## bare Cu(111), reaction HfCp(NMe2)3 → Hf(C5H5)(NMe2)2* + NMe2* (HfCp(NMe2)3 = (cyclopentadienyl)tris(dimethylamido)hafnium) at a full inhibitor layer of hexanethiol (bound by HexSH → C6H13S* + ½ H2; 6.1 per nm²), 1.48 nm² cell, gas at 10 Pa
transition-state theory on optB88-vdW//r2SCAN+rVV10 results
remark: not checked against measurements; a surface atom is drawn up, over an unknown barrier; from a constrained structure, not a true saddle; its electronic state is in doubt; the final products' energy is unknown; with estimated vibrations
common logarithm of the net per-site reaction rate in s⁻¹ at 150 °C, competition from other reactions ignored: -43.3
common logarithm of the net per-site reaction rate in s⁻¹ at 250 °C, competition from other reactions ignored: -36.1
common logarithm of the net per-site reaction rate in s⁻¹ at 350 °C, competition from other reactions ignored: -31.1

## amorphous TiO2 with 4.1 OH per nm², reaction [C4H9S]* + HfCl4 → Cl* + [C4H9S]HfCl3 at a full inhibitor layer of butanethiol (bound by BuSH + OH* → C4H9S* + H2O; 2.7 per nm²), 1.46 nm² cell
rev-vdW-DF2//r2SCAN+rVV10 results
remark: not checked against measurements; one patch of a glass that a learned potential made
reaction energy from the separated reactants to the separated products: 0.48 eV

## electron-impact fragmentation of AuCl<sub>2</sub> gas into the cation AuCl⁺ and the atomic anion Cl⁻
ωB97M-V//ωB97X-D3(BJ) results
remark: not checked against measurements
thermochemical reaction threshold ΔE(0 K): 9.05 eV

## monoclinic HfO<sub>2</sub> [P2<sub>1</sub>/c, #14], O self-interstitial (O<sub>i</sub>), spin state with total moment 1 μB for defect charge +1 and 0 μB for defect charge 0
hybrid DFT (HSE06) results
remark: one vibration describes it poorly; from an extrapolated curve; such barriers missed their lab check, and real ones can be far lower
Marcus electron-capture barrier, q = +1: 1.74 eV

## wurtzite GaN, B-vacancy pair (B<sub>Ga</sub>–V<sub>Ga</sub>), spin state with total moment 2 μB for defect charge -1 and 1 μB for defect charge -2
HISS results
remark: such values missed their lab check
vertical transition energy for radiative electron capture, initial charge state -1: 1.04 eV
vertical photoionization energy for electron emission from charge state -2: 2.48 eV
E<sub>em</sub> for hole capture at q = -2 (vertical, if radiative): 1.58 eV
E<sub>abs</sub> for hole photoemission to the valence band from q = -1 (vertical): 3.01 eV

## amorphous Ga<sub>2</sub>O<sub>3</sub>, O atom (bonded to 4 Ga; 2.87 Å from the defect) at an O vacancy (charge 0; the missing O was bonded to 2 Ga; nearest metals Ga at 1.3 Å, Ga at 1.6 Å, Ga at 3.0 Å, Ga at 3.5 Å and Ga at 3.7 Å)
DFT (r2SCAN) results
remark: such values missed their lab check; a learned potential made the glass; includes a lasting rearrangement of the glass; the sign means little, as η is near 1
¹⁷O QCC (C_Q): 1.88 MHz
η<sub>Q</sub>: 0.95

## amorphous Si<sub>3</sub>N<sub>4</sub>, surface groups: 4.3 NH<sub>2</sub>/nm² + 4.3 NH/nm², reaction N-H* + Hf(OtBu)4 → N-Hf(OtBu)3* + tBuOH (Hf(OtBu)4 = tetrakis(tert-butoxo)hafnium), surface cell area 2.33 nm², p = 10 Pa
transition-state theory on optB88-vdW//r2SCAN+rVV10 results
remark: r2SCAN+rVV10 missed its lab check on sticking probabilities; its edge-sharing tetrahedra may be unusually reactive; one patch of a glass that a learned potential made; the slab has a lower form
common logarithm of the net per-site reaction rate in s⁻¹ at 150 °C, competition from other reactions ignored: 4.1
common logarithm of the net per-site reaction rate in s⁻¹ at 250 °C, competition from other reactions ignored: 3.7
common logarithm of the net per-site reaction rate in s⁻¹ at 350 °C, competition from other reactions ignored: 2.2
common logarithm of the net per-site reaction rate in s⁻¹ at 450 °C, competition from other reactions ignored: 1.0

## F on O's site in a stack of amorphous ZrO2 between TiN(001) electrodes, 2.0 Å from the electrode's outer plane at interface 1, at a site bonded to 1 Ti + 3 Zr, 8.6×10¹³ per cm²
DFT (PBEsol) results
remark: one site in one model; includes another atom's leaving its site
Bader charge transfer from defect to electrode, in electrons gained by the electrode: 0.77
QTAIM atomic charge of F: -0.79 e